First-principles data

* monoclinic VSnKTe4 in Pm: r2SCAN+rVV10 hole effective mass along b 0.37 m₀, effective mass of holes in a direction inclined at 11° to [10−1] 7.5 m₀, [101] hole mass 15 m₀
* CdZrWO6 in P42nm: r²SCAN ab-plane hole mass 2.2 m₀, hole mass parallel to the c-axis 2.8 m₀
* monoclinic C5H8N4OS in P21/c: r2SCAN+rVV10 a-axis hole mass mh,a 6.4 m₀, hole effective mass along b 7.6 m₀, hole mass parallel to the c-axis 31 m₀
* OsOBr2 in Immm: r2SCAN+rVV10 a-axis hole mass mh,a 0.14 m₀, hole effective mass along b 7.2 m₀, hole mass parallel to the c-axis 14 m₀
* BaSrTcO4 in I4mm: r²SCAN ab-plane hole mass 1.2 m₀
* monoclinic C10H10Cl4I2N2O2U in C2/m: r2SCAN+rVV10 m* of holes at 5° from the c-axis 1.1 m₀, hole effective mass at 5° from the a* axis 5.1 m₀, hole effective mass along b 14 m₀
* Zn3Fe4Mo6O24 in P-1: r2SCAN+U effective mass of holes in a direction inclined at 17° to [111] 2.3 m₀, effective mass of holes in a direction inclined at 20° to [1−11] 8.9 m₀, effective mass of holes in a direction inclined at 18° to [11−1] 17 m₀
* hexagonal SnSeS in P63mc: r2SCAN+rVV10 ab-plane hole mass 1.2 m₀, hole mass parallel to the c-axis 3.0 m₀
* orthorhombic SnSr2BaS4 in Imma: r2SCAN+rVV10 a-axis hole mass mh,a 0.67 m₀, hole effective mass along b 1.1 m₀, hole mass parallel to the c-axis 2.9 m₀
* monoclinic C17H17N3Zn in C2/c: r2SCAN+rVV10 hole effective mass at 5° from the a* axis 32 m₀
* Sr3LaMn2Ti2O12 in P1: r2SCAN+U effective mass of holes in a direction inclined at 8° to [1−10] 2.8 m₀, m* of holes at 14° from the c-axis 11 m₀, effective mass of holes in a direction inclined at 25° to [11−1] 42 m₀
* monoclinic C23H38N2O in C2: r2SCAN+rVV10 hole mass 7° off the ab-plane normal 13 m₀, hole effective mass along b 36 m₀
* triclinic C49H26 in P1: r2SCAN+rVV10 m* of holes at 5° from the c-axis 3.1 m₀, mh* (13° from b*) 14 m₀
* orthorhombic V2Ni3Se8 in Pbam: r²SCAN a-axis hole mass mh,a 1.4 m₀, hole effective mass along b 1.8 m₀, hole mass parallel to the c-axis 2.6 m₀
* tetragonal CrAlNiO4 in P4122: r2SCAN+U ab-plane hole mass 33 m₀, hole mass parallel to the c-axis 8.9 m₀
* orthorhombic Ba4OSe3 in Pmm2: r2SCAN+rVV10 a-axis hole mass mh,a 0.56 m₀, hole effective mass along b 2.4 m₀, hole mass parallel to the c-axis 2.4 m₀
* Rb4B9Se9 in P-1: r²SCAN effective mass of holes in a direction inclined at 5° to [10−1] 0.96 m₀, effective mass of holes in a direction inclined at 8° to [111] 2.4 m₀, effective mass of holes in a direction inclined at 10° to [1−11] 4.9 m₀
* triclinic WZn2AgO6 in P1: r²SCAN effective mass of holes at 6° to the b-axis 2.0 m₀, effective mass of holes in a direction inclined at 12° to [10−1] 11 m₀, effective mass of holes in a direction inclined at 21° to [101] 22 m₀
* UAm3O7 in Cmcm: r2SCAN+U hole mass parallel to the c-axis 3.1 m₀, a-axis hole mass mh,a 3.3 m₀, hole effective mass along b 16 m₀
* monoclinic CrAcAsO6 in C2: r2SCAN+U effective mass of holes in a direction inclined at 14° to [10−1] 3.9 m₀, hole effective mass along b 4.1 m₀, effective mass of holes in a direction inclined at 17° to [101] 16 m₀
* orthorhombic CdNH2I in Pmma: r2SCAN+rVV10 a-axis hole mass mh,a 0.43 m₀, hole effective mass along b 0.75 m₀, hole mass parallel to the c-axis 4.0 m₀
* monoclinic PdCoY2O6 in P21/c: r2SCAN+U hole mass 17° off the ab-plane normal 1.9 m₀, hole effective mass along b 3.2 m₀, hole effective mass at 17° from the a axis 4.3 m₀
* monoclinic Pb3K2Cl8 in C2/m: r2SCAN+rVV10 m* of holes at 12° from the c-axis 3.2 m₀, hole effective mass at 12° from the a* axis 5.5 m₀, hole effective mass along b 6.2 m₀
* C8H14INO2Si in P21: r2SCAN+rVV10 hole effective mass along b 1.4 m₀